First-principles data

Compound & Symmetry & Theory & Result \\
\hline
GeIrTe & #14 & r²SCAN shifted to the HSE06 gap & n(0) 4.04; high-frequency dielectric constant ε∞ 16.3; n at 589 nm 4.96; Δn (long-wavelength limit) 0.385; Δn at 589 nm 0.708; direct optical absorption onset E_onset at 1 μm⁻¹ 1.66 eV \\
HfTaPt4 & #12 & r2SCAN meta-GGA & 5d orbital population per Hf atom (occupied states) 2.9; centroid of the occupied Hf 5d PDOS (EF = 0) -3.08 eV; 5d orbital population per Ta atom (occupied states) 3.8; centroid of the occupied Ta 5d PDOS (EF = 0) -3.35 eV; 5d orbital population per Pt atom (occupied states) 8.9; centroid of the occupied Pt 5d PDOS (EF = 0) -3.35 eV \\
CaSiO3-walstromite & - & HSE06 hybrid DFT & calculated lowest direct bandgap 6.59 eV; calculated band gap with SOC 6.59 eV \\
NaTeO2Br & #11 & r2SCAN meta-GGA & density of states effective mass for electrons 4.5 mₑ; 300 K effective density of conduction-band states NC 2.4e+20 cm^-3; spacing of the two lowest CBs 0.48 eV; hole effective mass 1.2 mₑ; hole density-of-states effective mass 1.3 mₑ; effective density of states at the valence band edge at 300 K 3.6e+19 cm^-3 \\